First-principles data

the gas-phase ion-pair formation e⁻ + TaCl4(SMe) → TaCl4⁺ + SMe⁻ + e⁻ | r2SCAN-D4//ωB97X-D3(BJ) (remark: not checked against measurements) | thermodynamic threshold (T = 0 K) 8.12 eV
gas-phase dissociative electron attachment e⁻ + Ru(allyl)Cl(CO)2 → Ru(allyl)(CO)2 + Cl⁻ | r2SCAN-D4//ωB97X-D3(BJ) (remark: not checked against measurements) | thermodynamic threshold (T = 0 K) -0.37 eV